First-principles data

TaVGa (Imma), +1% biaxial strain in the (100) plane, other dimensions held by HSE06 hybrid DFT (remark: without LO-TO splitting) -> highest Γ-point phonon frequency 389 cm⁻¹
ZnAl2SnN4 (I-42m) by GGA-PBEsol (remark: without LO-TO splitting) -> highest Γ-point phonon frequency 669 cm⁻¹
hexagonal LuPtP (P-6m2) by GGA-PBEsol (remark: without LO-TO splitting) -> highest Γ-point phonon frequency 335 cm⁻¹
tetragonal MgAs<sub>2</sub> (I4<sub>1</sub>22), at 2 GPa by GGA-PBEsol (remark: without LO-TO splitting) -> highest Γ-point phonon frequency 323 cm⁻¹
trigonal La<sub>3</sub>In<sub>2</sub>Ga (P-3m1), +1.5% strain along [11-20], no Poisson relaxation by GGA-PBEsol (remark: without LO-TO splitting) -> highest Γ-point phonon frequency 144 cm⁻¹
monoclinic TiSnS<sub>3</sub>Se (C2/m) by GGA-PBEsol (remark: without LO-TO splitting) -> highest Γ-point phonon frequency 343 cm⁻¹
HgPbS2 (P-4m2), at 1.5 GPa by r2SCAN meta-GGA (remark: without LO-TO splitting) -> highest Γ-point phonon frequency 263 cm⁻¹
orthorhombic ScZn<sub>2</sub>GaAl (Imm2), constrained to the LaZn<sub>2</sub>GaAl lattice by PET-OMat-S (machine-learned potential) (remark: without LO-TO splitting) -> highest Γ-point phonon frequency 234 cm⁻¹
cubic Mg<sub>6</sub>GeO<sub>8</sub> (Fm-3m), at 12 GPa by GGA-PBEsol (remark: without LO-TO splitting) -> highest Γ-point phonon frequency 626 cm⁻¹
trigonal Si<sub>5</sub>C (P3m1), at 2 GPa by GGA-PBEsol (remark: without LO-TO splitting) -> highest Γ-point phonon frequency 726 cm⁻¹
monoclinic Na<sub>2</sub>SnZrSe<sub>4</sub> (P2/m) by GGA-PBEsol (remark: without LO-TO splitting) -> highest Γ-point phonon frequency 222 cm⁻¹
NaLi2Nb3O6 (Cm) by r2SCAN meta-GGA (remark: without LO-TO splitting) -> highest Γ-point phonon frequency 640 cm⁻¹